According to DFT (r2SCAN), an O atom (bonded to 2 In and 1 Ga; 3.87 Å from the defect) at an O vacancy (charge +2; the missing O was bonded to 1 In and 2 Ga; nearest metals Ga at 1.9 Å, Ga at 2.0 Å, In at 2.6 Å, In at 3.0 Å and Zn at 3.5 Å) in amorphous InGaZnO4 of low density (5.24 g/cm³) (remark: not checked against measurements; a learned potential made the glass; without the cell's charged background, about 0.2 eV higher per unit of positive charge; with the core hole its sign may differ) has an initial-state O 1s binding-energy shift (relative to its element's mean in the defect-free film) of 0.21 eV and an initial-state O 1s binding-energy shift (relative to the same atom without the defect) of 0.07 eV.
According to DFT (r2SCAN), an O atom (bonded to 3 In; 2.80 Å from the defect) at an O vacancy (charge 0; the missing O was bonded to 1 In, 1 Ga and 2 Zn; nearest metals Ga at 1.8 Å, Zn at 1.9 Å, Zn at 2.4 Å, In at 2.5 Å and In at 3.4 Å) in amorphous In-Ga-Zn oxide (In:Ga:Zn = 3:1:2) (remark: not checked against measurements; a learned potential made the glass; with the core hole its sign may differ) has an initial-state O 1s binding-energy shift (relative to its element's mean in the defect-free film) of -0.50 eV and an initial-state O 1s binding-energy shift (relative to the same atom without the defect) of 0.20 eV.
At the DFT (r2SCAN) level, an O atom (bonded to 1 Ga and 2 Zn; 2.89 Å from the defect) at interstitial H (charge -1; as H on metal; nearest metals In at 1.9 Å, In at 1.9 Å, Ga at 2.8 Å, Ga at 2.9 Å and In at 3.2 Å) in amorphous phase of In-Ga-Zn-O with 4:2:3 cation stoichiometry (remark: not checked against measurements; a learned potential made the glass; usually not the lowest form at this charge; without the cell's charged background, about 0.2 eV higher per unit of positive charge; with the core hole its sign may differ) shows an initial-state O 1s binding-energy shift (relative to its element's mean in the defect-free film) of -0.59 eV and an initial-state O 1s binding-energy shift (relative to the same atom without the defect) of -0.08 eV.
At the DFT (r2SCAN) level, an O atom (bonded to 2 In and 2 Zn; 3.81 Å from the defect) at interstitial H (charge +1; as a hydroxyl; nearest metals Zn at 2.5 Å, In at 2.6 Å, In at 2.7 Å, In at 2.9 Å and In at 3.2 Å) in amorphous In-Ga-Zn oxide (In:Ga:Zn = 2:1:1) (remark: not checked against measurements; a learned potential made the glass; without the cell's charged background, about 0.2 eV higher per unit of positive charge; with the core hole its sign may differ) shows an initial-state O 1s binding-energy shift (relative to its element's mean in the defect-free film) of 0.10 eV and an initial-state O 1s binding-energy shift (relative to the same atom without the defect) of 0.10 eV.